| Formula | Space group | Case | Method | Energy of substitution [eV] |
|---|---|---|---|---|
| tetragonal Al4CoFe2 | I4/mmm | In_Al defect, 1/16 substitution | r2SCAN | 1.50 |